Calculated properties

| Formula | Case | Functional | Remark | Result |
|---|---|---|---|---|
| a free-standing (-111) film of 6 cation layers cut from monoclinic (P21/c) HfO2 | bare, doped with 1 La for Hf and 1 interstitial H per 44 Å² cell, dopants in the second cation layer | r²SCAN+rVV10 | not checked against measurements | mean effective coordination number of La 6.6; mean bond length of La 2.359 Å; mean Bader charge of La 2.14 e; shortest distance from La to H 3.78 Å; mean change in the bond vectors far from the dopants 0.02 Å |
| gaseous FeOCl2 | name: dichlorooxoiron | ωB97M-V without VV10//ωB97X-D3(BJ) | - | dipole moment 0.78 D |